gas-phase dissociative ionization e⁻ + C2F5CH=CH2 → CH2CHCF2 + CF3⁺ + 2 e⁻, parent molecule: 3,3,4,4,4-pentafluoro-1-butene / B2GP-PLYP-D3(BJ)//ωB97X-D3(BJ) (remark: this method's mean absolute error is over its lab check's limit) / thermochemical onset at 0 K: 12.57 eV
dissociative electron attachment to gas-phase CH₂FCHF₂ giving CHF₂CH₂⁻ (a weakly bound complex of fragments) + F, parent molecule: 1,1,2-trifluoroethane / PBE0-D3(BJ)//ωB97X-D3(BJ) (remark: not checked against measurements) / thermochemical onset at 0 K: 2.92 eV
dissociative electron attachment to gas-phase CH₂ClCH₂Cl giving CH₂ClCH₂⁻ (a weakly bound complex of fragments) + Cl, parent molecule: 1,2-dichloroethane / ωB97M-V//ωB97X-D3(BJ) (remark: not checked against measurements) / thermochemical onset at 0 K: 0.62 eV
gas-phase dissociative ionization e⁻ + PCl2(SMe) → PCl(SMe)⁺ + Cl + 2 e⁻ / ωB97M-V//ωB97X-D3(BJ) (remark: not checked against measurements) / thermochemical onset at 0 K: 10.79 eV
the gas-phase dissociative electron attachment e⁻ + PO2F → PO2 + F⁻ / B2GP-PLYP-D3(BJ)//ωB97X-D3(BJ) (remark: not checked against measurements) / thermochemical onset at 0 K: 1.69 eV
H⁻ formation from gaseous RuHF₃ by electron-induced ion-pair dissociation, leaving RuF₃⁺ / PBE0-D3(BJ)//ωB97X-D3(BJ) (remark: not checked against measurements; a ground state's spin is unsure) / thermochemical onset at 0 K: 12.16 eV
the gas-phase dissociative ionization e⁻ + GaCl2(NH3) → GaCl2 + NH3⁺ + 2 e⁻ / CCSD(T)//ωB97X-D3(BJ) (remark: not checked against measurements) / thermochemical onset at 0 K: 11.08 eV
gas-phase dissociative ionization e⁻ + BMe(OH)2 → B(OH)2 + CH3⁺ + 2 e⁻ / B2GP-PLYP-D3(BJ)//ωB97X-D3(BJ) (remark: not checked against measurements) / thermochemical onset at 0 K: 14.18 eV
gas-phase dissociative ionization e⁻ + NMe2Pr → CH2NMe2 + C2H5⁺ + 2 e⁻, parent molecule: N,N-dimethylpropylamine / CCSD(T)//ωB97X-D3(BJ) / thermochemical onset at 0 K: 11.49 eV
the gas-phase dissociative ionization e⁻ + CHF2CHF2 → CHF2CF2⁺ + H + 2 e⁻, parent molecule: 1,1,2,2-tetrafluoroethane / CCSD(T)//ωB97X-D3(BJ) / thermochemical onset at 0 K: 13.32 eV
the gas-phase ion-pair formation e⁻ + RhO(OH) → RhO⁺ + OH⁻ + e⁻ / ωB97M-V//ωB97X-D3(BJ) (remark: not checked against measurements) / thermochemical onset at 0 K: 9.92 eV
gas-phase dissociative ionization e⁻ + WCl5(PMe3) → WCl4(PMe3) + Cl⁺ + 2 e⁻ / r2SCAN-D4//ωB97X-D3(BJ) (remark: not checked against measurements) / thermochemical onset at 0 K: 15.89 eV
EI fragmentation pathway YH + e⁻ → Y⁺ + H + 2e⁻ (gas phase) / r2SCAN-D4//ωB97X-D3(BJ) (remark: not checked against measurements; a ground state's spin is unsure) / thermochemical onset at 0 K: 8.66 eV
gas-phase dissociative electron attachment e⁻ + SiH3Me → SiH2Me⁻ + H / r2SCAN-D4//ωB97X-D3(BJ) (remark: not checked against measurements) / thermochemical onset at 0 K: 2.77 eV
gas-phase dissociative electron attachment e⁻ + AlH2Ph → AlHPh⁻ + H / B2GP-PLYP-D3(BJ)//ωB97X-D3(BJ) (remark: not checked against measurements) / thermochemical onset at 0 K: 2.44 eV
gas-phase dissociative ionization e⁻ + SnMe3(CF3) → SnMe3 + CF3⁺ + 2 e⁻ / ωB97M-V//ωB97X-D3(BJ) (remark: not checked against measurements) / thermochemical onset at 0 K: 12.04 eV